Ti2Ni2SnSb [I-42d], 121Sb Mössbauer spectrum
functional: r²SCAN
antimony isomer shift referenced to InSb: 2.83 mm/s
nuclear quadrupole coupling constant of antimony: -0.43 mm/s
principal EFG component Vzz at the Sb site: 0.97 ×10²¹ V/m²
Sb quadrupolar asymmetry parameter ηQ: 0.00

SbNS2Cl6 [Immm], Sb-121 Moessbauer spectrometry
functional: r2SCAN+rVV10
antimony isomer shift referenced to InSb: 4.70 mm/s
nuclear quadrupole coupling constant of antimony: 0.87 mm/s
principal EFG component Vzz at the Sb site: -1.98 ×10²¹ V/m²
Sb quadrupolar asymmetry parameter ηQ: 0.31

Y6Sn2SbTe3 [C2/m], 121Sb Mössbauer spectrum
functional: r2SCAN+rVV10
antimony isomer shift referenced to InSb: 1.63 mm/s
nuclear quadrupole coupling constant of antimony: -0.85 mm/s
principal EFG component Vzz at the Sb site: 1.94 ×10²¹ V/m²
Sb quadrupolar asymmetry parameter ηQ: 0.52

Sc10Sb3As3 [P-62m], 121Sb Mössbauer spectrum
functional: r²SCAN
antimony isomer shift referenced to InSb: 1.81 mm/s
nuclear quadrupole coupling constant of antimony: -3.46 mm/s
principal EFG component Vzz at the Sb site: 7.89 ×10²¹ V/m²
Sb quadrupolar asymmetry parameter ηQ: 0.05